Calculated properties

[r2SCAN meta-GGA] Mo-Co-Ni compound MoCoNi2 in Cmcm, (001)-oriented surface, 8.3 Å thin film: surface energy = 2.50 J m⁻²
[rev-vdW-DF2] PbSn2Se2Te in P3m1, (11-20) surface, 8.6 Å film: CBM depth below vacuum = 3.90 eV
[r²SCAN+rVV10] Ni3Ge (nickel germanide) in P6_3/mmc, neutral nickel monovacancy, 24 atoms/cell: density of states N(E) averaged over approximately EF ± 0.4 eV = 0.802 states/eV per atom
[r2SCAN meta-GGA] BaSr2Ca4 in P3m1, (11-20) surface, 8.0 Å film: WF = 2.56 eV
[r²SCAN+SOC] Sn5Ge3Si4 in Pm, gallium substitutional on silicon (next to 2 Ge and 2 Si), 1 in every 8 substituted: density of states N(E) averaged over approximately EF ± 0.4 eV = 0.130 states/eV per atom
[r²SCAN+SOC] Ni3Cu3S8 (nickel copper sulfide) in R-3m, lithium substitutional on copper (6-fold site), 1 in every 6 substituted: energy of substitution = -0.89 eV
[GGA-PBEsol] Cd3Hg2S4Se in I-4m2, (100)-oriented surface, 6.3 Å thin film: CBM depth below vacuum = 4.40 eV
[HSE06 hybrid DFT] NiAu, (001) film, about 14 Å thick, with Ag for the outermost Au (remark: doubtful): WF = 4.06 eV